Computed values

C-on-O substitutional defect near the amorphous Al$_2$O$_3$/amorphous InGaZnO$_4$ heterointerface, in the amorphous InGaZnO$_4$, 2.8 Å away from interface 1
functional: HSE
remark: one site in one model; one charge is only metastable; the glass itself may hold the carrier; includes a wider rearrangement of the stack; an unsure charge correction; this method missed its lab check
thermodynamic charge-state transition energy (+6/+4) measured from the valence band top of amorphous InGaZnO$_4$: 2.94 eV

C_O-H complex near the a-SiO$_2$/a-InGaZnO$_4$ interface, in the amorphous InGaZnO$_4$, 1.7 Å away from interface 1
functional: TASK
remark: one site in one model; a metastable level in HSE06; the passivant doesn't stay bonded at the defect; its depth differs with its charge; the same calculation in HSE06 missed its lab check
thermodynamic charge-state transition energy (0/-1) measured from the valence band top of amorphous InGaZnO$_4$: 1.06 eV